Calculated properties

| compound | symmetry | case | method | remark | initial-state contribution to the Ga 2p core-level shift relative to substitutional Ga on the P site in charge state -2 [eV] |
|---|---|---|---|---|---|
| zinc-blende InP | F-43m | Ga on P's site, charge +4, atom: Ga with 3 P at 2.70 Å and 6 In at 3.07 to 3.41 Å, part of the defect | r2SCAN ΔSCF | such values missed their lab check, which had only other elements; one k-point can split like atoms by about 0.3 eV | 3.34 |